Simulation summary

[DFT-PBEsol] AlPt₆Zn₈ (R3̄): bulk modulus = 148 GPa
[SevenNet-0 (machine-learned potential)] Au₂In₃IrY₃ (P6̄2m): bulk modulus = 85 GPa
[SevenNet-0 (machine-learned potential)] C₅Hf₃Zr₂ (I4/mmm): bulk modulus = 250 GPa
[PET-MAD-S 1.6 (machine-learned potential)] Pt₇Rh₂ (P3̄1m): bulk modulus = 224 GPa
[DFT-r2SCAN] Se₂TeY₂ (Immm): bulk modulus = 43 GPa
[rVV10] Hf₃Se₅Te₃Ti (P3m1): bulk modulus = 33 GPa
[DFT-PBEsol] Co₁₂Ta₃Ti (Immm): bulk modulus = 233 GPa
[rVV10] Ni₂SSe₃ (C2/m): bulk modulus = 61 GPa
[DFT-PBEsol] AlHf₂In (P4/mmm): bulk modulus = 112 GPa
[rVV10] HgSTeZn (P2): bulk modulus = 32 GPa
[PET-MAD-S 1.6 (machine-learned potential)] Ag₆InSr₂ (P3̄m1): bulk modulus = 54 GPa
[PET-OMAD-S (machine-learned potential)] Ca2NH (Fd-3m): bulk modulus = 57 GPa